Computed values

We ran DFT-PBEsol on HfNaTe3Zr in R3m and found that its density is 7.40 g/cm^3 and its Fermi-level density of states is 0.49 per eV per atom.
When ordered TaSe0.5S1.5 in P-3m1 is calculated with r2SCAN, for the best-conducting or the mean polarisation (remark: above a zero of ε1 at 2.61 eV that is too damped to count), the lowest plasmon energy (best-conducting or mean polarization) is 21.44 eV.
We ran r2SCAN+rVV10 on Cs2Te5 in Cmcm and found that its density is 5.14 g/cm^3, its energy relative to the most stable decomposition products is -16 meV atom⁻¹ and its cohesive energy is 2.70 eV/atom.
We ran DFT-r2SCAN on As4BaCu2 in I4/mmm and found that its density is 5.92 g/cm^3, its energy relative to the most stable decomposition products is 75 meV atom⁻¹, its cohesive energy is 3.44 eV/atom and its Fermi-level density of states is 0.26 per eV per atom.
When Ni2Se3Sr5 in Cmmm is calculated with DFT-r2SCAN, the density is 4.38 g/cm^3, the energy relative to the most stable decomposition products is 74 meV atom⁻¹ and the cohesive energy is 3.95 eV/atom.
When B2Co5Mg2Si in P4/mbm is calculated with PBEsol, quasi-harmonic to first order, the mean linear thermal expansivity at 300 K calculated with the PBEsol functional is 9.1 ×10⁻⁶ K⁻¹, the mean linear CTE (300–1000 K, PBEsol) is 10.6 ×10⁻⁶ K⁻¹, the average Grüneisen parameter at 300 K (PBEsol) is 1.64 and the thermal pressure coefficient αK_T at 300 K (PBEsol) is 5.48 MPa/K.
We ran DFT-HSE06 on BBe2CuTe4 in I-4 and found that its calculated minimum direct band gap is 1.97 eV.
When AgAlB4Li2 in R-3m is calculated with r2SCAN+rVV10, the magnetic moment per atom is 0.00 Bohr magnetons per atom.
We ran r2SCAN+rVV10 on Br5Cs2NbO in I4mm and found that its formation energy from the elements is -1.81 eV/atom.
We ran DFT-r2SCAN on AuO4Pt in Cmmm and found that its formation energy from the elements is -0.21 eV/atom.
We ran DFT-HSE06 on AuClTe2 in Cmcm and found that its calculated VBM–CBM gap is 0.26 eV.
When ordered MgIn0.5Ga0.5 in P4/mmm is calculated with DFT-r2SCAN, the formation energy from the elements is -0.11 eV/atom.
When AcHLiSb in P3m1 is calculated with DFT-r2SCAN, the max. k_t² is 4.8 %, the maximum longitudinal piezoelectric strain coefficient d is 13.7 pC/N, the e_33,max is 0.96 C/m2, the largest transverse piezoelectric stress coefficient e31,f of a film clamped in plane is 0.65 C/m2, the maximum longitudinal piezoelectric voltage coefficient is 61.2 mV m/N and the max. harvester FoM e31,f²/ε is 2.7 GPa.
When Ag2CdTh in Fm-3m is calculated with DFT-r2SCAN, the volume per atom is 22.5 Å³ per atom.
We ran DFT-r2SCAN on B3Li in I-4m2 and found that its volume per atom is 7.8 Å³ per atom.
We ran r2SCAN+rVV10, at 0 K, by one route on chalcostibite-type CuSbSe2 and found that its spontaneous polarization is 0.0 μC cm⁻².
When AuPSr in Pnma is calculated with r2SCAN+rVV10, the magnetic moment per atom is 0.00 Bohr magnetons per atom.
When PbCl2-type Cl2Sn is calculated with r2SCAN, of the electrons alone, at long wavelengths, the linear birefringence is 0.202 and the refractive index is 2.175.
When K5P3S8 in P1 is calculated with the Bethe-Salpeter equation (on r2SCAN's bands), the BSE-calculated electron–hole binding energy of the lowest-lying spin-singlet exciton is 1.064 eV, the energy offset ΔE of the lowest optically bright exciton from the lowest singlet state is 181 meV, the total oscillator strength of the lowest bright exciton is 0.18 per nm³, the oscillator strength of the first bright exciton along its strongest polarization direction is 0.5 per nm³ and the exciton singlet–triplet splitting is 279.9 meV.
We ran DFT-r2SCAN on Al3Ca2Mg in R-3m and found that its volume per atom is 22.6 Å³ per atom.
When Ti4InC2S in P-6m2 is calculated with DFT-r2SCAN, the electrical resistivity due to phonon scattering at 300 K in the direction of highest conductivity, calculated with r²SCAN is 14.06 μΩ cm, the ratio of the largest to the smallest principal resistivity calculated with r2SCAN is 2.47, the electrical resistivity due to phonon scattering at 77 K, calculated with Ziman's formula and the r2SCAN functional is 1.41 μΩ cm, the temperature coefficient of the phonon-limited resistivity at 300 K in r2SCAN is 0.44 % per K, the electron transport lifetime τ_tr at 300 K (Drude model, r2SCAN) is 33.6 fs and the r2SCAN plasma frequency is 2.88 eV.
We ran r2SCAN, for the best-conducting or the mean polarisation on CaIn in Pm-3m and found that its lowest plasmon energy (best-conducting or mean polarization) is 10.61 eV.
When IrMg in Pm-3m is calculated with DFT-r2SCAN, the volume per atom is 14.8 Å³ per atom.
When K4CuCl3 in Pm-3m is calculated with r2SCAN+rVV10, averaged at 300 K, the average effective mass of holes is 3.06 m₀.